Calculated properties

With r2SCAN+rVV10, we obtain for CsPbF3 in Amm2 a shear modulus of 5.2 GPa and a Young's modulus of 14.8 GPa.
With r2SCAN+rVV10, we obtain for Cs2GeTe3 in C2/m a shear modulus of 4.2 GPa and a Young's modulus of 11.1 GPa.